Simulation summary

[r2SCAN] Ti-site Li in amorphous Ru50Ti50, mean over sites (remark: not checked against measurements; a learned potential made the glass; only 1 site gave a value; sites were chosen for an easy hop of the host's atom): solute–vacancy binding energy for an adjacent Ti vacancy (positive = attraction) = -0.09 eV, migration barrier into a neighboring Ti vacancy = 0.58 eV
[RPBE on r2SCAN geometries] Ti-site Ta in amorphous Ti35Al15N50, mean over sites (remark: not checked against measurements; a learned potential made the glass; some hops don't start from their lowest state; sites were chosen for an easy hop of the host's atom): solute–vacancy binding energy for an adjacent Ti vacancy (positive = attraction) = 0.10 eV
[r2SCAN] Ti-site Si in amorphous TiSi, mean over sites (remark: not checked against measurements; a learned potential made the glass; some hops differ from the host atom's; only 2 sites gave a value; sites were chosen for an easy hop of the host's atom): solute–vacancy binding energy for an adjacent Ti vacancy (positive = attraction) = -0.27 eV, ΔQ relative to Ti self-diffusion (ΔEm − Eb, vacancy mechanism, Eb > 0 for attraction) = -0.31 eV